First-principles data

rev-vdW-DF2 gives the dissociation of Al(CH3CH(CH3)O)I2* into AlI2* and CH3CH(CH3)O* on Al-terminated γ-TiAl(110) (remark: this method missed its lab check) a barrier height from the adsorbed reactant to the transition state of 0.78 eV and a transition-state energy referenced to the vapor-phase reactant of -2.05 eV.

scalar-relativistic r2SCAN gives an isolated neutral Rb–Ta atom pair (lowest electronic state found, the interaction energy over the bare nuclei's repulsion) (remark: not checked against measurements; lacks spin-orbit coupling, which matters here) a screening function χ at an internuclear separation of 1.1 Å of 0.00411, a screening function χ at an internuclear separation of 1.2 Å of 0.00296, a screening function χ at an internuclear separation of 1.3 Å of 0.00215, a screening function χ at an internuclear separation of 1.4 Å of 0.00155, a screening function χ at an internuclear separation of 1.5 Å of 0.00111 and a screening function χ at an internuclear separation of 1.6 Å of 0.000796.

r2SCAN predicts that the substitutional Mo-S pair (both on Cu sites) in Cu (Fm-3m) (108-site supercell) (remark: not checked against measurements; the interaction reaches far, so further shells and periodic images may matter; only an order of magnitude, with no vibrational entropy) has a log₁₀ K_pair at 100 °C (dilute-limit equilibrium ratio of pair concentration to the product of isolated-solute concentrations, all per host atom) of 5.3 and a log₁₀ K_pair at 400 °C (dilute-limit equilibrium ratio of pair concentration to the product of isolated-solute concentrations, all per host atom) of 3.4.

r2SCAN+rVV10 gives one Co atom on free-standing single-layer h-BN with one missing B atom, under 2% biaxial tensile strain (remark: this method missed its lab check) a binding energy at the most stable site, relative to the free atom (positive = bound) of 8.26 eV, a penetration transition-state energy vs. free atom of -8.13 eV, an energy change on moving one Co atom from the bulk to its most stable site of -3.36 eV, a ΔETS for passing through the sheet (ref. bulk Co) of -3.23 eV, an energy at the most stable site relative to an adatom on the pristine sheet of -7.43 eV and an energy change from an adatom on the pristine sheet to the transition state for crossing the sheet of -7.29 eV.

rev-vdW-DF2//r2SCAN+rVV10 gives the reaction GeH4(g) + H* → GeH3* + H2(g) (exchange with a surface group; the molecule's Ge atom gives one of its own H atoms to the leaving group, and takes the surface's) at a surface Si atom that is rebonded to a step on H-covered Si(001)-2×1 with rebonded SB steps (4.73 nm² cell) (remark: not checked against measurements) an E_ads before reaction (negative = bound) of -0.20 eV, an E(separated products) − E(separated reactants) of -0.34 eV, a reaction energy from separated reactants to adsorbed products, before desorption of -0.34 eV and an energy needed to release the adsorbed product into the gas phase of 0.00 eV.

r2SCAN predicts that an O atom (neighbours Zn at 1.93 Å (which has 4 O), Zn at 2.05 Å (4 O), In at 2.18 Å (6 O), In at 2.39 Å (6 O); 2.59 Å from the defect) at an O vacancy (charge 0; the missing O was bonded to 1 In, 1 Ga and 2 Zn; nearest metals Ga at 1.5 Å, Zn at 1.8 Å, In at 2.3 Å, Zn at 2.6 Å and Ga at 3.4 Å) in amorphous phase of InGaZnO4 (270 K/ps quench) (remark: not checked against measurements; a learned potential made the glass; the structure isn't a minimum in HSE06; includes a lasting rearrangement of the glass; with the core hole its sign may differ) has a ΔEB(O 1s, initial state) with respect to the pristine-film O average of 0.08 eV and an initial-state contribution to the O 1s binding energy shift, referenced to the same atom with no defect present of 0.61 eV.

rev-vdW-DF2 predicts that R-stacked bilayer WSe2 sliding from the AbA BcB to the AbA CaC configuration (at -4% biaxial strain, sites lettered from the bottom, anions in capitals) (remark: not checked against measurements) has an a (constrained to the lattice constant of an identically strained monolayer) of 3.167 Å, a change in electrostatic potential difference across the slab (vacuum above minus vacuum below) of 74.0 mV, a switchable 2D polarisation (half the magnitude of the change in vertical dipole per unit area) of 0.328 pC/m, a monolayer 2D elastic constant C11 of 172.1 N/m and a monolayer 2D elastic constant C12 of 30.0 N/m.

LAK on r2SCAN geometries predicts that a Ga atom (neighbours O at 1.86, 1.88 and 1.89 Å; nearest metal Zn at 2.90 Å; 4.66 Å from the defect) with the most spin in its sphere at an O vacancy holding one H (charge 0; as H on metal; the missing O was bonded to 1 In and 3 Ga; nearest metals Ga at 1.8 Å, Ga at 2.0 Å, Ga at 2.4 Å, In at 2.5 Å and Ga at 3.3 Å) in amorphous 1:4:1 indium-gallium-zinc oxide (remark: not checked against measurements; a learned potential made the glass; the isotropic part lacks core polarization; this form is never the stable one in HSE06) has a Ga-69 isotropic HFCC of 2452 MHz, a smallest-magnitude principal component of the ⁶⁹Ga HFC tensor of 2374 MHz, an intermediate-magnitude principal value of the ⁶⁹Ga hyperfine tensor of 2376 MHz and a principal ⁶⁹Ga HFCC (largest in magnitude) of 2606 MHz.

optB88-vdW//rev-vdW-DF2 predicts that the cyclo-CH2CH2CHCHCH adsorption structure on Ru(10-15) (remark: the same calculation in rev-vdW-DF2 missed its lab check) has a ΔE_form (ref. CH4(g) and H2(g)) of 3.03 eV.

HSE06 on r2SCAN+rVV10 geometries gives rock-salt GaN doped with 58.3 at.% Sc (cation basis) (stress-free, one quasi-random Sc28Ga20N48 cell) (remark: not checked against measurements) a valence-band-edge shift from the wurtzite phase, referenced to the anions of 0.43 eV and a conduction band edge position relative to the wurtzite conduction band edge, aligned at the anions of -0.85 eV.

B3LYP-D4/C-PCM gives the first transition state in the aqueous cleavage of the Si-N bond of Si(OSiH3)(NH2)2-NHSiH3 (a cluster model of silicon oxynitride) by HF (3 further explicit waters, etchant at 1 mol/L, associative path; at this point: Si-F forms) a Si–N(leaving group) distance of 1.698 Å, an unsigned wavenumber of the imaginary mode of 78 1/cm, an incipient Si–F bond length of 2.605 Å and an angle between the incoming and leaving groups at the reaction center of 78 degrees.

r2SCAN predicts that W-site vacancy in a-W4N (mean over sites) (remark: not checked against measurements; a learned potential made the glass; sites were chosen for an easy hop of the host's atom) has a W–vacancy exchange barrier for a neighbouring W atom of 0.80 eV.

PBEsol ΔSCF on r2SCAN+rVV10 geometries predicts that a C atom (in C2H6NSn; bonded to 3 H and N; one of 2 alike) of the adsorbed product of the step O-H* + (O)2Sn(NMe2)2* → (O)3Sn(NMe2)* + HNMe2 (earlier: Sn(NMe2)4 binds at O-H and loses NMe2 as HNMe2, then the grafted group loses NMe2 as HNMe2 to another O-H) on amorphous SiO2 bearing 4.1 OH groups per square nanometer (coverage 0.69 per nm²) (remark: its lab check passed, but had no case like this; one small patch, and a learned potential made the glass; the surface is metastable, as it has a lower form; the product may have lower forms) has a C 1s BE (vs. E_vac of the adsorbate-free surface, one-point calibration to experiment) of 291.27 eV.

detailed balance with unit sticking on optB88-vdW//rev-vdW-DF2 gives adsorbed SiHBr3 on the silicon-terminated (210) surface of TiSi (indexed with b < c < a) (remark: the same calculation in rev-vdW-DF2 missed its lab check on binding energies; some starts fell apart, so it may be short-lived) a log10(kd/s⁻¹) for desorption at 200 °C of -1.3, a log10(kd/s⁻¹) for desorption at 300 °C of 1.8 and a log10(kd/s⁻¹) for desorption at 400 °C of 4.0.

r2SCAN+rVV10 predicts that a free-standing (011) film of 8 cation layers cut from polar orthorhombic (Pca21) ZrO2 (polar axis c, at -1.5% biaxial strain, bare, faces named by its polarization as cut) (remark: not checked against measurements; the film left that phase as it relaxed, and what it became depends on the search) has a slab excess energy over the equally strained bulk, divided by the combined area of both faces of 1.528 J m⁻², a ΔE vs. unstrained bulk m-phase (P21/c) of 490.1 meV per cation and a difference in vacuum energy level, positively poled face minus negatively poled face of 0.00 eV.

r2SCAN-D4/SMD//B3LYP-D4 with no outer waters predicts that the complexation reaction [B(OH)3] + H3PO4 ⇌ [B(H2PO4)(OH)2] + H2O in aqueous medium (ligand, in any protonation state: phosphate) (remark: not checked against measurements, and ωB97M-V/SMD's mean absolute error on binding constants is 8.1 log units) has a logarithmic equilibrium constant log K at 25 °C of -2.6.

r2SCAN+rVV10//rev-vdW-DF2 predicts that the reaction C2H2* → 2 CH* on Ir(111) precovered with 7.8 CH per nm² (1.03 nm² cell) (remark: the same calculation in rev-vdW-DF2 missed its lab check on clean surfaces' barriers; the barrier may be too high, as the path starts above the reactants' lowest state; any barrier to entering the layer is left out) has a transition-state energy referenced to the vapor-phase reactant of -1.36 eV.

r2SCAN ΔSCF predicts that an In atom (with a share of the trapped electrons; neighbours O at 2.10, 2.13, 2.28, 2.28 and 2.40 Å; nearest metal Ga at 2.76 Å; 1.99 Å from the defect) at an O vacancy (charge 0; the missing O was bonded to 3 In and 1 Ga; nearest metals Ga at 1.7 Å, In at 2.0 Å, In at 2.5 Å, In at 2.7 Å and In at 3.2 Å) in In-Ga-O in the amorphous phase (In:Ga at. ratio 1:1) (remark: not checked against measurements; a learned potential made the glass; it may ionize in a larger cell) has an EB(In 3d) − ⟨EB(In 3d, defect-free film)⟩ of -0.82 eV.

ωB97X-D3(BJ) gives gaseous SnCl3(SMe)⁺ (doublet, cation of: trichloro(methanethiolato)tin) a Hirshfeld charge on Sn of 0.61 e, a lowest Hirshfeld partial charge on any Cl atom of -0.06 e, a highest q_Hirshfeld among the Cl atoms of -0.04 e, a Hirshfeld charge on the methanethiolato ligand of 0.55 e, a spin population (Hirshfeld) of the tin atom of 0.03 and a lowest Hirshfeld atomic spin density among the Cl atoms of 0.00.

ωB97X-D3(BJ) gives gaseous Mo(NH2)⁻ (quintet, anion of: amidomolybdenum) an ω_1 (harmonic, 6 modes in ascending order) of 417 1/cm, an ω_2 (harmonic, 6 modes in ascending order) of 546 1/cm, an ω_3 (harmonic, 6 modes in ascending order) of 591 1/cm, an ω_4 (harmonic, 6 modes in ascending order) of 1534 1/cm, an ω_5 (harmonic, 6 modes in ascending order) of 3476 1/cm and an ω_6 (harmonic, 6 modes in ascending order) of 3565 1/cm.

rev-vdW-DF2 gives the reaction SiF2I* → SiF2* + I* on Si-terminated Mo3Si(110) (remark: this method missed its lab check) a barrier height from the adsorbed reactant to the transition state of 0.25 eV.

DD-r2SCAN gives Al on Hf's site next to C on O's site in HfZrO4 (Pc) (an ordered alloy, in its lowest form at each charge) (remark: the pair may not be bound; not checked against measurements) a minimum principal component of the elastic dipole tensor, charge state -3, Fermi level at the valence band maximum (positive for expansion) of 2.9 eV, a P2 (principal elastic dipole components ordered P1 ≤ P2 ≤ P3, positive = expansive), q = -3, EF = E_VBM of 11.2 eV and a largest principal value of the elastic dipole tensor in charge state -3 with the Fermi level at the VBM (positive for lattice expansion) of 20.1 eV.

LAK on r2SCAN geometries gives a Ga atom (neighbours O at 1.83, 1.86, 1.88 and 1.90 Å; nearest metal Zn at 2.94 Å; 4.5 Å from the defect) at an O vacancy (charge +1; the missing O was bonded to 4 Zn; nearest metals Zn at 1.9 Å, Zn at 2.0 Å, Zn at 2.8 Å, Zn at 2.9 Å and Zn at 3.2 Å) in amorphous In-Ga-Zn oxide (In:Ga:Zn = 1:3:6) (remark: a learned potential made the glass; this form is never the stable one in HSE06) a local s spin magnetization inside the PAW sphere of 0.002 electrons, an α minus β p-electron population in the atom's PAW sphere of 0.001 electrons and a l = 2 spin population in the atom's PAW augmentation sphere of 0.001 electrons.

PBEsol ΔSCF on r2SCAN+rVV10 geometries gives a surface Ru atom (bonded to 6 Al and 4 Ru, and to N of the adsorbate; 0.1 Å above the adsorbate-free surface's top heavy atom) beside intact adsorbed aniline on pristine RuAl(110) (coverage 1.00 per nm²) (remark: its lab check passed, but had no case like this) a ruthenium 3d5/2 core-electron binding energy shift (ΔCEBE) from the same level in the substrate of 0.13 eV.